Computed values

Formula	Symmetry	Case	Method	Remark	Result
Sc5Ge3	P63/mcm	+3% biaxial strain in the (0001) plane, other dimensions held	r2SCAN+SOC	-	total energy per atom referenced to zero strain 27.56 meV per atom; half-trace of the in-plane stress tensor (compression negative) 6.773 GPa
Mg4SnSe2Te3	R3m	-	r²SCAN	-	density ρ 4.994 g/cc; average nearest-neighbour interatomic distance 2.901 Å; lattice constant a 4.124 Å; lattice constant c 51.25 Å; average distance from the Mg site to its 6 nearest neighbors 2.883 Å
NbRh2Co	P4/mmm	-	HSE	-	formation energy -0.34 eV atom⁻¹
Hf<sub>2</sub>VS<sub>6</sub>	R-3	under an applied pressure of 3 GPa	rev-vdW-DF2	-	spin polarization P close to the Fermi level 91.75 %; largest local spin magnetic moment μ<sub>spin</sub> 1.009 Bohr magnetons
Ga5N4P	I-4m2	+1% biaxial strain in the (001) plane	GFN1-xTB (tight binding)	-	total energy per atom referenced to zero strain 1.199 meV per atom; half-trace of the in-plane stress tensor (compression negative) 1.362 GPa
D022 niobium trialuminide	-	-	GW (G0W0@PBE)	-	density of states within about 0.2 eV of the Fermi energy 0.128 states/eV per atom
ordered InP<sub>0.4</sub>As<sub>0.4</sub>Sb<sub>0.2</sub>	C2	-	r²SCAN	-	mean atomic volume 28.5 Å³/atom
Au<sub>2</sub>Ag<sub>2</sub>Ga	P4/mbm	-3% uniaxial deformation along [110], cell otherwise fixed	GGA-PBEsol	doubtful	total energy per atom referenced to zero strain 9.757 meV per atom
PbAgTeF	P4/nmm	-	SOGGA	-	θ<sub>D</sub> from elastic constants 191.9 K
Th<sub>4</sub>N<sub>2</sub>Sb<sub>2</sub>SO	C222	constrained to the Th<sub>4</sub>N<sub>2</sub>Bi<sub>2</sub>SO lattice	LDA (VWN)	-	calculated bandgap 0.28 eV
Ni<sub>2</sub>Al	I4/mcm	-	r²SCAN	-	density of states within about 0.2 eV of the Fermi energy 0.595 states/eV per atom
ordered Sc<sub>0.25</sub>Al<sub>0.75</sub>N	Amm2	ordered variant in C2	revTPSS	doubtful: it includes the strain energy of another functional's geometry	energy relative to the Amm2 ordering 0.001 meV per atom
C6Cl6	P21/c	-	r2SCAN+D3(BJ)	-	hole conductivity effective mass (directional harmonic mean) 3.150 m0
YSc2P3	I4/mmm	-	GGA-PBEsol	-	single-crystal elastic constant C33 233.3 GPa; single-crystal elastic constant C44 46.54 GPa; Poisson's ratio (Voigt–Reuss–Hill average) 0.234; longitudinal sound velocity v<sub>l</sub> (polycrystalline) 6.875 km/s; transverse sound velocity v<sub>t</sub> of the polycrystalline aggregate 4.050 km/s; θ<sub>D</sub> from elastic constants 496.5 K
ZrMo<sub>4</sub>Se<sub>10</sub>	P-3m1	-	PBEsol+DMFT	-	largest paramagnetic-state d-shell local moment at long times 0.178 Bohr magnetons; maximum instantaneous local moment of a d shell 1.834 Bohr magnetons; mass enhancement m*/m 1.125
GeH3Cl	Cmc21	at 4 GPa	GLLB-SC	-	electron effective mass m* 0.54 m0